| compound | system | functional | remark | enthalpy relative to the separated reactants at 298 K [kJ/mol] |
|---|---|---|---|---|
| product complex of the gas-phase protolysis MoCp(CO)2(NO) + CH3OH → Mo(CH3O)(CO)2(NO) + CpH | singlet state | r²SCAN-D4//ωB97X-D3(BJ) | not checked against measurements | 56.9 |
| reactant complex of the gas-phase oxidative addition CoCp(CO) + SiH2Cl2 → Co(SiH2Cl)CpCl(CO) | triplet electronic state | r²SCAN-D4//ωB97X-D3(BJ) (ωB97X-V for some structures) | not checked against measurements | -12.9 |